rVV10 run on CdAu2F8 (C2/m) (remark: doubtful) finished: hole mass (harmonic mean over directions) = 3.134 m_e
GGA-PBEsol run on YSc2InN4 (#47) (remark: doubtful) finished: hole mass (harmonic mean over directions) = 0.572 m_e
AM05 run on RbLiHgTe (F-43m) finished: hole mass (harmonic mean over directions) = 0.523 m_e
r²SCAN run on In2Ga2PSb3 (#8) (remark: doubtful: the gap is so narrow that the bands may be inverted) finished: hole mass (harmonic mean over directions) = 0.056 m_e